Simulation summary

According to SevenNet-0 (machine-learned potential), tetragonal Pd2SrSiSb (space group I4mm) has a lowest optical phonon frequency at Γ (imaginary shown as negative) of 19.29 cm⁻¹. According to HISS, rhombohedral Pb5S2Se2Te (space group R3m) has a lowest optical phonon frequency at Γ (imaginary shown as negative) of -25.10 cm⁻¹. According to vdW-DF2, monoclinic TiSTe (space group C2/m) has a lowest optical phonon frequency at Γ (imaginary shown as negative) of -75.86 cm⁻¹. At the PBEsol level, tetragonal W2Ta3 (space group I4/mmm) shows a lowest optical phonon frequency at Γ (imaginary shown as negative) of 79.13 cm⁻¹. At the CHGNet 0.3.0 (machine-learned potential) level, orthorhombic Al4CO4 (space group Cmc21) shows a lowest optical phonon frequency at Γ (imaginary shown as negative) of 117.4 cm⁻¹. According to MACE-MPA-0 (machine-learned potential), tetragonal Au4V (space group I4/mmm) (ε_biax = -3% in the (001) plane) has a lowest optical phonon frequency at Γ (imaginary shown as negative) of 34.22 cm⁻¹. At the PBEsol level, tetragonal CuAu2SbSe4 (space group I-42m) (under 1 GPa pressure) shows a lowest optical phonon frequency at Γ (imaginary shown as negative) of 22.24 cm⁻¹. According to r²SCAN, cubic CoFeTiSi (space group F-43m) (ε_biax = +1.5% in the (001) plane) has a lowest optical phonon frequency at Γ (imaginary shown as negative) of 239.9 cm⁻¹. According to SevenNet-l3i5 (machine-learned potential), hexagonal Pd2Ge (+5.4% [0001]/[11-20] shear strain) has a lowest optical phonon frequency at Γ (imaginary shown as negative) of 37.57 cm⁻¹. According to PBEsol, Cs2SiCl5Br (space group I4mm) (on the lattice of Cs2GeCl5Br) has a lowest optical phonon frequency at Γ (imaginary shown as negative) of 45.32 cm⁻¹, an average ε_∞ of 2.900, a static refractive index n(0) averaged over directions of 1.703 and a birefringence (n_e − n_o) of 0.013. According to r2SCAN+D3(BJ), trigonal WTaSe3Te (space group P3m1) has a lowest optical phonon frequency at Γ (imaginary shown as negative) of 19.98 cm⁻¹. At the r²SCAN level, orthorhombic SnTaV2 (space group Cmcm) shows a lowest optical phonon frequency at Γ (imaginary shown as negative) of 88.58 cm⁻¹. At the HSE06 level, Zr2RuAl3 (space group R-3m) shows a lowest optical phonon frequency at Γ (imaginary shown as negative) of 107.8 cm⁻¹. According to PBEsol, rhombohedral Bi6Ag3PtNi2 (space group R-3) (ε_biax = +1% in the (0001) plane, all other strains zero) has a lowest optical phonon frequency at Γ (imaginary shown as negative) of 53.61 cm⁻¹. At the r²SCAN level, monoclinic Mn2TiCrTa2 (space group C2/m) (remark: doubtful) shows a lowest optical phonon frequency at Γ (imaginary shown as negative) of 130.1 cm⁻¹. At the PET-OMat-S (machine-learned potential) level, cubic InCu4Sc (space group F-43m) shows a lowest optical phonon frequency at Γ (imaginary shown as negative) of 99.39 cm⁻¹.